Simulation summary

compound & case & functional & remark & ⟨ICOHP⟩ of intact O–Zn back bonds before modification (lifted surface O bearing 2 added H) [eV] & average ICOHP of the intact O–Zn back bonds after modification for a lifted surface O atom bonded to 2 added H [eV] \\
\hline
fluorinated wz-ZnO(0001) (5.6 μ-F/nm²) + 7.4 adsorbed HF/nm² & 1.08 nm² cell & r²SCAN+rVV10 & a rebuilt layer, which a real surface needn't reach; from a provisional projection; the polar slab has an unscreened field & -2.04 & -1.09 \\